Simulation summary

formula & symmetry & case & theory & remark & hole mass (harmonic mean over directions) [m_e] \\
\hline
massicot (plumbous oxide) & - & - & MVS & doubtful & 3.342 \\
aluminum chloride & No. 148 & 2D form, 4 monolayers & HSE06+D3 & doubtful & 1.994 \\